Computed values

[r2SCAN] HfSTe, two-dimensional crystal: VBM depth below vacuum = 5.48 eV
[PBE] MoSe2, two-dimensional crystal: VBM depth below vacuum = 5.33 eV
[HSE06] SnS2, two-dimensional crystal, bilayer, 180° twist, S above subsurface S: VBM depth below vacuum = 7.30 eV
[PBE+D3(BJ)] WSeTe, two-dimensional crystal, bilayer, one layer rotated by 180°, Te at the hollow site (remark: doubtful): VBM depth below vacuum = 5.25 eV
[PW91] Al2SeS, two-dimensional crystal, 2L, θ = 180°, Se atop S (remark: doubtful): VBM depth below vacuum = 5.98 eV
[rev-vdW-DF2] GeBrI, two-dimensional crystal, two monolayers in the same orientation, iodine above germanium (remark: doubtful): VBM depth below vacuum = 6.60 eV
[PBE+D3(BJ)] MoTe2, two-dimensional crystal, bilayer, one layer rotated by 180°, Te at the hollow site: VBM depth below vacuum = 4.80 eV
[HSEsol] BiAsSe2Te, sheet (remark: doubtful): VBM depth below vacuum = 6.18 eV
[r2SCAN+rVV10] PtSSe, two-dimensional crystal, double layer, interlayer rotation 180°, Se–Se eclipsed across the interface (remark: doubtful): VBM depth below vacuum = 6.33 eV
[PBE+D3] InS, two-dimensional crystal: VBM depth below vacuum = 6.41 eV
[optB88-vdW] PbBr2, two-dimensional crystal, two monolayers in the same orientation, bromine above lead: VBM depth below vacuum = 7.15 eV
[LDA] GaInSe2, two-dimensional crystal (remark: doubtful): VBM depth below vacuum = 6.28 eV